Calculations on a Ga atom (bonded to 4 O; 3.75 Å from the defect) at interstitial H (charge +1; as a hydroxyl; nearest metals In at 2.6 Å, In at 2.7 Å, Ga at 3.0 Å, Ga at 3.1 Å and Zn at 3.1 Å) in low-density a-InGaZnO4 model with ρ = 5.24 g·cm⁻³ with LAK on r2SCAN geometries (remark: such values missed their lab check; a learned potential made the glass) yield a ⁷¹Ga QCC (C_Q) of 18.8 MHz.
With PBEsol on r2SCAN+rVV10 geometries, we obtain for a (110) slab in vacuum with 7 cation layers cleaved from bulk rock-salt GaN (space group Fm-3m) (nothing adsorbed on either face) (remark: not checked against measurements) an energy of the crystal that it was cut from relative to the bulk wurtzite (P63mc) phase of 873.2 meV per cation.
With RPBE ΔSCF on r2SCAN+rVV10 geometries, we obtain for a Si atom (in SiH; bonded to H, and to 3 Ru of the surface; one of 2 alike) of reacted Si2H6 (split into H2Si2 (on Ru) and 4 × H (on Ru)) on Ru(0001) (clean surface) (surface coverage 0.99 nm⁻²) (remark: its lab check passed, but had no case like this; other products may be lower) a Si 2p3/2 core-level binding energy relative to EF (calibrated against one experimental peak) of 99.42 eV.
With ωB97M-V/SMD//B3LYP-D4, we obtain for aqueous SiH(SiH3)2-Br (before any attack on the bond shown by the dash) a Si-Br Wiberg bond order (bond to the leaving group) of 0.87, an intrinsic atomic orbital partial charge on the central silicon atom of 0.34 e, an IAO charge on the leaving Br of -0.33 e, an ε_HOMO of -9.566 eV and an E(LUMO) (may correspond to a diffuse state) of 0.530 eV.
With HISS, we obtain for oxygen interstitial defect in amorphous In-Ga-Zn oxide of metal composition In:Ga:Zn = 3:2:1 (at a site where it rests at charge 0 as a peroxide ion, with O bonded to Ga at 1.91 Å, In at 2.16 Å, and O bonded to Zn at 1.98 Å, Ga at 2.01 Å, Fermi level at the conduction band minimum, against ½O2) (remark: a learned potential made the glass; not checked against measurements, and a related check on crystals missed; one site in one model) a formation energy of the defect in the 0 charge state of 0.63 eV and a formation energy of the defect in the -2 charge state of -1.92 eV.
Calculations on the reaction C2H3O2* + NH3 → AcOH + NH2* at a full inhibitor layer of acetic acid (bound by AcOH + OH* → C2H3O2* + H2O; 3.4 per nm²) on OH-terminated amorphous SiO2 (4.1 OH nm⁻²) (lateral cell area: 1.45 nm²) with r2SCAN+rVV10 (remark: this method missed its lab check on layers' densities and losses; a higher saddle may lie on the way; one patch of a glass that a learned potential made; the slab has a lower form) yield an ETS − EIS, with the adsorbed state as initial state (IS) of 0.77 eV and an ETS relative to the separated reactants of 0.24 eV.
With r2SCAN with HSE06 band edges, we obtain for a Pt interstitial (Pt_i) in Al1 N1 (remark: a lower state may be missing) a zero-phonon energy for electron capture at a centre of charge +1 of 3.64 eV, a lattice reorganization energy λ (e⁻ capture, initial q = +1) of 0.99 eV, a mean phonon energy of the q → q − 1 electron-capture transition with q = +1 of 65 meV, a classical electron capture barrier ΔEb (initial charge +1) of 1.78 eV and a luminescence band width at 300 K for capture of an electron by the defect with charge +1 of 0.65 eV.
Calculations on the oxidative addition reaction MoI4 + SiH4 → MoH(SiH3)I4 in the gas phase with CCSD(T)//ωB97X-D3(BJ) (remark: the same calculation in ωB97M-V missed its lab check on activation energies; part of the path wasn't followed, so the barrier may be higher; its basis overbinds saddles with such heavy atoms, so the barrier is probably too low) yield an enthalpy of the singlet transition state relative to the separated reactants at 298 K of 136.1 kJ mol⁻¹.